Computed values

| Formula | Symmetry | System | Functional | Work function [eV] |
|---|---|---|---|---|
| Mg5Rh4In | P4/mmm | (110) surface, 6.6 Å film | HISS | 4.29 |